Calculated properties

GGA-PBEsol gives the (110) surface of RbHgF2Br (P21/m) (11.7 Å film) an EA of 4.26 eV. HSE06 predicts that Ba3W2O9 (No. 167) has a calculated maximum gap around the Fermi energy of 5.022 eV and a calculated gap between the highest occupied and lowest unoccupied levels of 5.022 eV. r²SCAN+rVV10 predicts that AgSeO3 (No. 11) has an E_f of -0.50 eV per atom. GGA-PBEsol gives neutral antisite Co on the Ta sublattice in TaNb2Co9 (No. 123) (48-atom simulation cell) an average nearest-neighbor outward relaxation at the defect site of -0.068 Å and a maximum atomic displacement in the host lattice of 0.069 Å. GAM predicts that the (110) surface of NiAu2Sn4 (C2/m) (7.7 Å film) has an electron work function of 4.04 eV. PBEsol+SOC gives Cr2FeAl (No. 216) (remark: doubtful) an average DOS within approximately ±0.2 eV of the Fermi level of 0.755 states/eV per atom, a maximum local spin moment of 1.141 Bohr magnetons and a maximum absolute site-resolved orbital moment m_orb of 0.026 Bohr magnetons. r²SCAN gives Mg substituting for Ag in Ca5Ag2Cd (No. 69) (on 1 of 8 sublattice sites) an average DOS within approximately ±0.4 eV of the Fermi level of 0.689 states/eV per atom. GGA-PBEsol gives AlB2-type TiB2 an average DOS within approximately ±0.4 eV of the Fermi level of 0.139 states/eV per atom. BEEF-vdW gives Te substituting for S in PtSbS (No. 198) (on 1 of 8 sublattice sites) an average DOS within approximately ±0.4 eV of the Fermi level of 0.424 states/eV per atom. PET-OMat-S (machine-learned potential) predicts that the (110) face of Co4ZnGa3 (No. 123) (thickness t = 6.0 Å) has a surface energy σ of 1.52 J m⁻². GGA-PBEsol gives the (110) face of Zr3PtN (No. 63) (thickness t = 12.8 Å) a calculated VBM–CBM gap of 0.00 eV. r²SCAN gives the (100) face of GdOs2Si2 (No. 139) (thickness t = 4.1 Å) an average DOS within approximately ±0.2 eV of the Fermi level of 0.638 states/eV per atom, a spin polarization near the Fermi level of 31.12 % and a maximum local spin moment of 6.775 Bohr magnetons.